Computed values

* LaGa6 (P4/nbm, #125), r2SCAN structure: PBEsol vF (Fermi-surface average) 8.39 ×10⁵ m/s
* GaN (10-10) surface, otherwise clean, reaction CH3* + H* → CH4(g) (recombinative desorption) at two bonded surface atoms (Sc-CH3 and N-H), 1.32 nm² cell: ωB97M-V//r2SCAN+rVV10 (remark: r2SCAN+rVV10 missed its lab check on barriers) activation barrier 1.25 eV
* reaction CH3CO* → CH3C* + O* on Rh(111) precovered with 6.0 CH3C per nm², 1.01 nm² cell: RPBE//rev-vdW-DF2 (remark: not checked against measurements) surface reaction energy ΔE, each adsorbate in its own cell 0.16 eV
* monoclinic Ga2O3, carbon-fluorine pair (CO–FO), charge +1, on the O site with 3 Ga at 1.84 to 1.94 Å, atom: Ga with 4 O at 1.93 to 2.24 Å, 1 C at 1.95 Å and 1 F at 2.26 Å, 2.0 Å from the defect: PBEsol ΔSCF on r2SCAN geometries (remark: such values missed their lab check, which had only other elements) Ga 2p core-level shift relative to the same site in the perfect crystal 0.25 eV, Ga 2p binding energy minus its site-averaged value in the defect-free lattice 0.19 eV
* dissociation of adsorbed SiBr3CH3 into SiBr2CH3* and Br* on Si-terminated NbSi2(10-12): rev-vdW-DF2 (remark: this method missed its lab check; the surface itself rearranges) energy barrier for the surface reaction from the adsorbed initial state 0.38 eV, apparent activation energy relative to the gas-phase reactant -0.11 eV
* Ru adatom on free-standing 1L 1H-MoTe2 with one V_Mo point defect: r2SCAN+rVV10 (remark: this method missed its lab check) E_ads at the most favorable site, referenced to the isolated atom, positive for binding 9.40 eV, energy change on moving one Ru atom from the bulk to its most stable site -2.73 eV, energy change from an adatom on the pristine sheet to the most stable site -6.70 eV
* a-In–Ga–Zn–O with cation ratio In:Ga:Zn = 2:1:1, O atom (bonded to 1 In, 1 Ga and 1 Zn; to 2 In, 1 Ga and 1 Zn without the defect; 3.18 Å from the defect) at an O vacancy holding one H (charge +1; as H on metal; the missing O was bonded to 3 In and 1 Zn; nearest metals Zn at 1.9 Å, In at 2.2 Å, In at 2.4 Å, In at 2.6 Å and In at 3.5 Å): r2SCAN (remark: not checked against measurements; a learned potential made the glass; without the cell's charged background, about 0.2 eV higher per unit of positive charge; with the core hole its sign may differ) initial-state ΔBE(O 1s) vs. the O mean in the defect-free film 0.59 eV, initial-state chemical shift of the O 1s XPS binding energy from the same atom's defect-free value -0.14 eV
* freestanding anatase (I41/amd) TiO2 (001) slab with 4 cation layers, bare: r2SCAN+rVV10 (remark: not checked against measurements; the k-mesh can miss a band edge) electron affinity E_vac − EC (bulk EC, avg. of both faces) 4.69 eV
* gaseous IrH(CO)3, name: tricarbonylhydridoiridium: binary-encounter-Bethe (BEB) theory on Hartree-Fock orbitals with an ωB97M-V threshold (remark: not checked against measurements; Hartree-Fock's electronic state may differ from DFT's) electron-impact total ionization cross section (TICS) at 10 eV 0.225 Å², electron-impact total ionization cross section (TICS) at 12 eV 0.711 Å², electron-impact total ionization cross section (TICS) at 15 eV 2.03 Å², electron-impact total ionization cross section (TICS) at 20 eV 4.17 Å², electron-impact total ionization cross section (TICS) at 30 eV 8.36 Å², electron-impact total ionization cross section (TICS) at 50 eV 12.2 Å²
* a-GaZnO (Ga:Zn = 1:1), O atom (neighbours Ga at 1.82 Å (which has 3 O), Zn at 1.98 Å (4 O), Zn at 2.02 Å (5 O), Zn at 2.34 Å (5 O); 3.15 Å from the defect) at an O vacancy (charge +1; the missing O was bonded to 2 Ga and 1 Zn; nearest metals Ga at 1.8 Å, Zn at 2.2 Å, Ga at 2.9 Å, Zn at 2.9 Å and Ga at 3.2 Å): LAK on r2SCAN geometries (remark: not checked against measurements; a learned potential made the glass; this form is never the stable one in HSE06) isotropic hyperfine interaction constant of the ¹⁷O nucleus -46.1 MHz, principal ¹⁷O hyperfine coupling constant of smallest magnitude -33.7 MHz, principal ¹⁷O hyperfine coupling constant of intermediate magnitude -33.9 MHz, ¹⁷O hyperfine coupling Azz (largest-magnitude principal value) -70.7 MHz
* SiBr4 on the Si(100)-(2×1):H surface, one H on every dimer atom, coverage 0.85 per nm², intact: RPBE-D3//r2SCAN+rVV10 (remark: not checked against measurements) adsorption energy (negative if bound) -0.39 eV
* wurtzite BeO (P63mc, #186), oxygen vacancy (VO), in its lowest form at each charge: DD-r2SCAN (remark: not checked against measurements) P_min (q = +1, EF at VBM), lowest principal value of the elastic dipole tensor Pij (P > 0 for expansion) 0.5 eV, intermediate principal value of the elastic dipole tensor (positive = expansive) for charge state +1, Fermi level at the VBM 0.5 eV, largest eigenvalue of the defect force-dipole tensor at charge +1, with the Fermi level at the valence band edge (positive when the defect expands the lattice) 6.3 eV